## manganese aluminum boride MAB phase (space group No. 65), tin replacing aluminum, 1 in every 5 substituted
MS-B86bl results
density of states within about 0.4 eV of the Fermi energy: 0.424 states/eV per atom

## BaAuIn2Ge (space group I4mm)
rev-vdW-DF2 results
density of states within about 0.4 eV of the Fermi energy: 0.360 states/eV per atom

## WMoRuNi (space group No. 47)
vdW-DF-cx results
density of states within about 0.4 eV of the Fermi energy: 0.663 states/eV per atom

## PtGaGe (space group No. 216), neutral germanium on the platinum site, periodic cell with 24 atoms
r2SCAN+D3(BJ)-ATM+SOC results
density of states within about 0.4 eV of the Fermi energy: 0.288 states/eV per atom

## Mn<sub>3</sub>FeCo<sub>4</sub> (space group No. 123)
DFT (PBEsol) results
density of states within about 0.4 eV of the Fermi energy: 0.806 states/eV per atom
spin polarisation near the Fermi level: 54.35 %
largest single-site spin moment (m<sub>max</sub>): 2.801 μ_B

## YZn6Ga2 (space group P4/mmm), neutral Ga-on-Y antisite, 36-atom cell
optPBE-vdW results
density of states within about 0.4 eV of the Fermi energy: 0.274 states/eV per atom

## NbAu<sub>2</sub> (space group No. 191), cadmium replacing niobium, 1 in every 9 substituted
optB88-vdW results
density of states within about 0.4 eV of the Fermi energy: 0.422 states/eV per atom

## TaFe2Sn (space group Fm-3m)
DFT (r2SCAN) results
remark: not the ground state
density of states within about 0.4 eV of the Fermi energy: 0.902 states/eV per atom
spin polarisation near the Fermi level: -61.03 %
largest single-site spin moment (m<sub>max</sub>): 2.121 μ_B

## TaSi<sub>2</sub>C<sub>3</sub> (space group No. 8), hafnium replacing tantalum (site 2 of 2), 1 in every 6 substituted
r2SCAN+SOC results
density of states within about 0.4 eV of the Fermi energy: 0.214 states/eV per atom

## Sc7Hf2 (space group P-31m), neutral Sc vacancy (next to 6 Hf and 6 Sc), 27-atom cell
DFT (r2SCAN) results
density of states within about 0.4 eV of the Fermi energy: 1.533 states/eV per atom

## manganese distannide (space group No. 140), niobium replacing manganese, 1 in every 8 substituted
hybrid DFT (HSE06) results
density of states within about 0.4 eV of the Fermi energy: 0.426 states/eV per atom
spin polarisation near the Fermi level: -19.01 %
M<sub>tot</sub> per cell: 25.15 μ_B
largest single-site spin moment (m<sub>max</sub>): 4.111 μ_B

## EuCoGe3 (space group I4mm)
DFT (r2SCAN) results
density of states within about 0.4 eV of the Fermi energy: 1.185 states/eV per atom
spin polarisation near the Fermi level: 68.93 %
largest single-site spin moment (m<sub>max</sub>): 6.752 μ_B